Compound, Case, Functional, Remark, Result
clean (110) facet of W, "reaction Hf(NMe2)4 → C8H23HfN4* + H* (by C-H scission; Hf(NMe2)4 = tetrakis(dimethylamido)hafnium) at a full inhibitor layer of CF3C2H4SH (bound by CF3C2H4SH → C3H4SF3* + ½ H2; 6.1 per nm²), less one molecule per cell,, 1.48 nm² surface unit cell", r2SCAN+rVV10, the reference layer relaxed to a lower form, TS bond length of the reacting C–H pair 1.68 Å; TS bond length of the reacting H–W pair 2.19 Å; TS bond length of the reacting C–W pair 3.78 Å
clean (0001) facet of Ru, "reaction Ru(EtCp)2 → C14H17Ru* + H* (by C-H scission; Ru(EtCp)2 = bis(ethylcyclopentadienyl)ruthenium) at a full inhibitor layer of FC6H4NH2 (bound by FC6H4NH2 → C6H5NF* + ½ H2; 2.5 per nm²), less one molecule per cell,, 1.57 nm² surface unit cell", r2SCAN+rVV10, -, TS bond length of the reacting C–H pair 1.53 Å; TS bond length of the reacting H–Ru pair 1.69 Å; TS bond length of the reacting C–Ru pair 3.25 Å
bare Cu(111), "reaction Ta(NtBu)(NMe2)3 → C10H26N4Ta* + H* (by C-H scission; Ta(NtBu)(NMe2)3 = (tert-butylimido)tris(dimethylamido)tantalum) at a full inhibitor layer of butanethiol (bound by BuSH → C4H9S* + ½ H2; 6.1 per nm²), less one molecule per cell,, 1.48 nm² cell", r2SCAN+rVV10, "a surface atom is drawn up, over an unknown barrier; an unconfirmed saddle; its electronic state is in doubt", TS bond length of the reacting C–H pair 2.52 Å; TS bond length of the reacting H–Cu pair 3.72 Å; TS bond length of the reacting C–Cu pair 4.05 Å
"O-precovered Mo(110) (θ = 0.5 ML, threefold hollows, 2×1 structure)", "reaction Ru(EtCp)2 → C14H17Ru* + H* (by C-H scission, on the surface's metal atoms; Ru(EtCp)2 = bis(ethylcyclopentadienyl)ruthenium) at a full inhibitor layer of aniline (bound by aniline → C6H6N* + ½ H2; 3.9 per nm²), less one molecule per cell,, 1.82 nm² surface unit cell", r2SCAN+rVV10, -, TS bond length of the reacting C–H pair 1.62 Å; TS bond length of the reacting H–Mo pair 2.23 Å; TS bond length of the reacting C–Mo pair 2.40 Å